Compound, Symmetry, Functional, Remark, Formation energy [eV atom⁻¹]
CdGeK2Te4, I-4, r2SCAN+SOC, -, -0.7
Rh3P3I5Br, P31m, HSE06+D3(BJ), -, -0.7
AlNbRh2, P4/mmm, LDA, -, -0.8
As3Ga2In, I-4m2, PET-OMAD-S (machine-learned potential), -, -0.3
Ti3NbAl2Ru6, C2/m, r2SCAN, -, -0.8
AsIr4Sb3Se4, R3, SCAN, doubtful: it includes the strain energy of another functional's geometry, -0.5
Cd2Mg5O7, R3m, PBEsol, -, -2.1
Hf2NTa, Cmmm, PBEsol, -, -0.8
AlCsSe2, Ama2, PET-OMAD-S (machine-learned potential), -, -1.1
Br2Ca3ISb, P4/mmm, PBEsol, -, -1.7
C6Ca2MgN6O6, R-3, vdW-DF2, -, -1.3
MgIrAgIn, F-43m, MACE-MPA-0 (machine-learned potential), -, -0.2